monoclinic HfO2 (P2_1/c, #14), nearest-neighbor Zr(Hf)–Al(Hf) pair, charge 0, spin 1/2, about C1 symmetry by DD-PBE0 on HSE06 geometries (remark: a lower, rearranged state exists) => net spin on all the Al atoms -0.01 electrons, net spin on all the Hf atoms -0.02 electrons, net spin on all the O atoms 1.03 electrons, net spin on all the Zr atoms 0.00 electrons
wurtzite AlN (P6_3mc, #186), nearest-neighbor Ti(Al)–Sc(Al) pair, charge -1, spin 1, about Cs symmetry by PBEsol on HSE06 geometries => net spin on all the Al atoms 0.21 electrons, net spin on all the N atoms 0.29 electrons, net spin on all the Sc atoms 0.25 electrons, net spin on all the Ti atoms 1.24 electrons
alpha-Al2O3, point defect Ta(Al), charge -3, spin 1/2, about C1 symmetry by HSE06 hybrid DFT (remark: this charge is never the stable one) => net spin on all the Al atoms 0.11 electrons, net spin on all the O atoms 0.24 electrons, net spin on all the Ta atoms 0.65 electrons
ordered Hf0.5Zr0.5O2 (Pc, #7), nearest-neighbor Ta(Hf)–Al(Hf) pair, polar orthorhombic phase, Hf and Zr in alternate (001) planes, charge -1, spin 1/2, about C1 symmetry by PBEsol on HSE06 geometries => net spin on all the Al atoms 0.00 electrons, net spin on all the Hf atoms 0.03 electrons, net spin on all the O atoms 0.25 electrons, net spin on all the Ta atoms 0.54 electrons, net spin on all the Zr atoms 0.17 electrons
wurtzite GaN, nearest-neighbor Li(Ga)–Al(Ga) pair, charge -1, spin 1/2, about C1 symmetry by r2SCAN on HSE06 geometries => net spin on all the Al atoms 0.00 electrons, net spin on all the Ga atoms -0.02 electrons, net spin on all the Li atoms 0.01 electrons, net spin on all the N atoms 1.01 electrons